Q: What does r2SCAN give for a CsCl-type NiAl bicrystal with P-for-Ni substitution at its Σ5 (210)[001] symmetric tilt boundary (1.36 solute atoms per nm²)?
A: The nearest-neighbor P-Ni distance (shortest) is 2.18 Å, the nearest-neighbor P-Al distance (shortest) is 2.45 Å, the Bader charge of the P solute is -1.66 e and the change in grain boundary normal expansion with respect to the clean boundary is 0.04 Å.